Q: What does HSE06 give for Nb_{C} in diamond (C) (charge 0, spin 1/2, about D2d symmetry, nucleus: C with 4 C at 1.52 to 1.55 Å, 3.95 Å from the atom with the most spin, mean of 8 alike)?
A: The isotropic ¹³C hyperfine coupling constant is 2.23 MHz, the ¹³C anisotropic hyperfine parameter b (A∥ = a + 2b) is 0.52 MHz, the spin density integrated over the atom's Voronoi cell is 0.003 electrons and the integrated p spin density inside the atomic PAW sphere is 0.001 electrons.

Task: estimate the HSE06 result for the Sc_{Si}–Mg_{Si} complex in 4H-SiC (4H polytype, charge -1, spin 1, on the hexagonal site of Si and the quasi-cubic site of Si, about C1 symmetry, nucleus: C with 2 Si at 1.80 to 1.81 Å, 1 Mg at 2.09 Å and 1 Sc at 2.10 Å, with the most spin) (remark: the ground state is unsure).
Answer: isotropic ¹³C hyperfine coupling constant 23.7 MHz, ¹³C anisotropic hyperfine parameter b (A∥ = a + 2b) 27.5 MHz, spin density integrated over the atom's Voronoi cell 0.604 electrons, integrated s spin density inside the atomic PAW sphere 0.017 electrons and integrated p spin density inside the atomic PAW sphere 0.317 electrons